We ran rSCAN on Zr6Hf2ON (Fm-3m, #225) and found that its density of states within about 0.2 eV of the Fermi energy is 0.772 states/eV per atom.
We ran PET-OMat-S (machine-learned potential) on SmMn2Sn2 (I4/mmm) and found that its volume is 22 Å^3/atom.
We ran HSE on CdSiSe (P3m1, #156) (under 1 GPa pressure) and found that its theoretical bandgap energy is 0.0 eV.
When LaYbSe2S (Cmc21) (+0.75% uniaxial strain along [010]) is calculated with GGA-PBEsol (remark: 4f levels left out), the harmonic mean of the directional hole effective masses is 0.491 m_e, the energy relative to the unstrained structure is 0.218 meV per atom and the uniaxial stress (tension positive) is 0.401 GPa.
When wurtzite mercury selenide is calculated with HSE (remark: doubtful: it includes the strain energy of another functional's geometry), the E − E_rocksalt is -212.3 meV per atom.
When In4Fe3 (C2/m, #12) is calculated with PBEsol+DMFT, the maximum long-time d-shell magnetic moment in the paramagnetic phase is 2.130 μ_B and the max. instantaneous d moment is 2.453 μ_B.
We ran TM on GaCuMn2 (P4/mmm, #123) and found that its density of states within about 0.2 eV of the Fermi energy is 0.783 states/eV per atom, its avg. Fermi velocity vF is 2.981 10⁵ m/s, its spin polarization near the Fermi level is -47.99 % and its largest local magnetic moment (spin contribution) is 2.848 μ_B.
We ran GGA-PBEsol on Li4SrGe3 (P4/mmm, #123) and found that its elastic constant C33 is 45.76 GPa, its elastic constant C44 is 18.94 GPa, its Poisson's ratio (Voigt–Reuss–Hill average) is 0.258, its longitudinal sound velocity vl (polycrystalline) is 4.058 km/s, its polycrystalline transverse sound velocity is 2.319 km/s and its θD from the mean sound velocity is 281.2 K.
When WMoPt2 (Cmmm) is calculated with GGA-PBEsol (remark: without LO-TO splitting), the top zone-centre optical mode is 196 cm⁻¹.
We ran LDA on TaNaLi2Se2S2 (Fmm2, #42) and found that its harmonic mean of the directional hole effective masses is 1.148 m_e.
We ran HSE on ZnRu3Ta8 (P4/mmm, #123) and found that its E_f is -0.3 eV/atom.
When Zn6Co3Ta2Hf (Cmm2, #35) is calculated with GGA-PBEsol, the softest optical mode frequency at q = 0 (negative if unstable) is 78.33 cm⁻¹.